First-principles data

According to r2SCAN, ordered NbAs₀.₅P₀.₅ [R3m] (lattice fixed to that of Hf₂AsP) has a D(E) averaged from about 0.2 eV below to about 0.2 eV above EF of 0.867 states/eV per atom, an average Fermi velocity of 4.128 10⁵ m/s, a directionally averaged bare plasma frequency of 5.039 eV, a ħω_p,ab of 4.679 eV, a ρ0λ averaged over transport directions of 9.376 10⁻¹⁶ Ω m² and a (ρλ)_ab of 11.03 10⁻¹⁶ Ω m².
At the HSEsol level, La3Ga2 [I4/mmm] (-3% biaxial strain in the (001) plane) (remark: doubtful: it relaxed to a cell whose proportions differ from the given one's by over 8%) shows a D(E) averaged from about 0.2 eV below to about 0.2 eV above EF of 0.853 states/eV per atom, a strain-induced change in total energy of -8.913 meV/atom and a mean in-plane stress σ∥ (positive = tensile) of 0.961 GPa.